Computed values

[HSE06] chalcopyrite CdSiAs2, Pd on the Cd site, 1 of 10 replaced: computed largest spacing between adjacent energy levels near the Fermi level = 0.810 eV, computed gap between the highest occupied and lowest unoccupied levels = 0.810 eV [expt.: CdSiAs2 (chalcopyrite, I-42d): band gap = 1.52 eV (300 K, direct, undoped)]
[LDA] Chevrel-phase Mo3Te4, Cl on the Te site (3-fold site), 1 of 16 replaced (remark: doubtful: it includes the strain energy of another functional's geometry): energy of substitution = -1.47 eV
[vdW-DF-C09] tetragonal GaCuSiSe4 (I-4), neutral Si vacancy, relative to the pure elements, supercell of 35 atoms (remark: doubtful: it includes the strain energy of another functional's geometry): defect formation enthalpy ΔH_f = 2.70 eV
[PET-OMat-S (machine-learned potential)] rhombohedral Cu4Co (R-3m): Hill shear modulus = 56.68 GPa, Young's modulus (Voigt–Reuss–Hill average) = 151.2 GPa, c11 = 254.9 GPa, c12 = 117.4 GPa, c13 = 89.58 GPa, c33 = 261.1 GPa